| Crystal | Space group | System | Theory | Calculated direct gap E_g,dir [eV] |
|---|---|---|---|---|
| In2SeS | P-3m1 | sheet, 2 layers | HSE06@PBE | 1.921 |